β-Si3N4 (space group P63/m)
functional: revPBE
remark: doubtful: it includes the strain energy of another functional's geometry
total energy with respect to the Fd3̄m structure: -136.0 meV per atom

1T-SnS₂
functional: r2SCAN
remark: doubtful: it includes the strain energy of another functional's geometry
total energy with respect to the Fd3̄m structure: -1.02 meV per atom